- a-Si<sub>3</sub>N<sub>4</sub> with 4.3 NH<sub>2</sub>/nm² and 4.3 NH/nm², reaction [C2F3O2]* + MoCl5 → Cl* + [C2F3O2]MoCl4 at a full inhibitor layer of CF3COOH (bound by CF3COOH + NH2* → C2O2F3* + NH3; 3.4 per nm²), less one molecule per cell,, 1.16 nm² periodic slab, gas held at 10 Pa: transition-state theory on rev-vdW-DF2//r2SCAN+rVV10 (remark: not checked against measurements; its edge-sharing tetrahedra may be unusually reactive; one patch of a glass that a learned potential made; the slab has a lower form; with estimated vibrations) log10 of the rate constant from the adsorbed state in s⁻¹ at 400 °C -4.4
- pristine Cu(111), reaction HfCp(NMe2)3 → Hf(C5H5)(NMe2)2* + NMe2* (HfCp(NMe2)3 = (cyclopentadienyl)tris(dimethylamido)hafnium) at a full inhibitor layer of hexanethiol (bound by HexSH → C6H13S* + ½ H2; 6.1 per nm²), 1.48 nm² periodic slab, gas held at 10 Pa: transition-state theory on rev-vdW-DF2//r2SCAN+rVV10 (remark: not checked against measurements; a surface atom is drawn up, over an unknown barrier; from a constrained structure, not a true saddle; its electronic state is in doubt; with estimated vibrations) log10 of the rate constant from the adsorbed state in s⁻¹ at 250 °C -27.5
- bare W(110), reaction [C2H3O2]* + Hf(MeCp)2Me(OMe) → Me* + [C2H3O2]Hf(MeCp)2(OMe)* (Hf(MeCp)2Me(OMe) = methoxo(methyl)bis(methylcyclopentadienyl)hafnium) at a full inhibitor layer of acetic acid (bound by AcOH → C2H3O2* + ½ H2; 7.4 per nm²), 1.48 nm² cell, gas at 10 Pa: transition-state theory on optB88-vdW//r2SCAN+rVV10 (remark: not checked against measurements; from a constrained structure, not a true saddle; its electronic state is in doubt; with estimated vibrations) log10 of the rate constant from the adsorbed state in s⁻¹ at 250 °C -54.9
- amorphous SiO<sub>2</sub> surface bearing 4.1 OH groups per nm², reaction [CHO2]* + Hf(NMe2)4 → NMe2* + [CHO2]Hf(NMe2)3 (Hf(NMe2)4 = tetrakis(dimethylamido)hafnium) at a full inhibitor layer of HCOOH (bound by HCOOH + OH* → CHO2* + H2O; 4.1 per nm²), 1.45 nm² periodic slab, gas held at 10 Pa: transition-state theory on ωB97M-V//r2SCAN+rVV10 (remark: not checked against measurements; an unconfirmed saddle; one patch of a glass that a learned potential made; the slab has a lower form; with estimated vibrations) log10 of the rate constant from the adsorbed state in s⁻¹ at 250 °C 2.1
- a-TiO<sub>2</sub> (4.1 OH/nm²) after the reaction O-H* + Ru(tmm)(CO)<sub>3</sub> → O-Ru(CO)<sub>3</sub>(tmm·H)*, reaction Ru(CO)3(tmm·H)* + H2 → RuH(CO)3* + tmm·H2, 1.46 nm² periodic slab, gas held at 10 Pa: transition-state theory on ωB97M-V//r2SCAN+rVV10 (remark: not checked against measurements; one patch of a glass that a learned potential made; with estimated vibrations) log10 of the rate constant from the adsorbed state in s⁻¹ at 250 °C -2.9
- amorphous Al<sub>2</sub>O<sub>3</sub> surface bearing 7.2 OH groups per nm², reaction O-H* + MoF6 → O-MoF5* + HF at a full inhibitor layer of ethanol (bound by EtOH + OH* → C2H5O* + H2O; 5.4 per nm²), less one molecule per cell,, 1.11 nm² periodic slab, gas held at 10 Pa: transition-state theory on rev-vdW-DF2//r2SCAN+rVV10 (remark: not checked against measurements; one patch of a glass that a learned potential made; the slab has a lower form; with estimated vibrations) log10 of the rate constant from the adsorbed state in s⁻¹ at 400 °C 3.0
- TiN(100) (clean surface), reaction [C5H9O2]* + Ru(tmm)(CO)3 → [C5H9O2]Ru(tmm)(CO)2* + CO (Ru(tmm)(CO)3 = tricarbonyl(trimethylenemethane)ruthenium) at a full inhibitor layer of pivalic acid (bound by tBuCOOH → C5H9O2* + ½ H2; 3.9 per nm²), 1.78 nm² periodic slab, gas held at 10 Pa: transition-state theory on optB88-vdW//r2SCAN+rVV10 (remark: not checked against measurements; from a constrained structure, not a true saddle; its electronic state is in doubt; the reference layer relaxed to a lower form; with estimated vibrations) log10 of the rate constant from the adsorbed state in s⁻¹ at 250 °C -75.4
- H-terminated Ge(100)-(2×1), one H per surface dimer atom, reaction Ge-H* + SiH3Cl → Ge-SiH2Cl* + H2, 1.28 nm² periodic slab, gas held at 10 Pa: transition-state theory on rev-vdW-DF2//r2SCAN+rVV10 (remark: this method missed its lab check on sticking probabilities; with estimated vibrations) log10 of the rate constant from the adsorbed state in s⁻¹ at 250 °C -5.2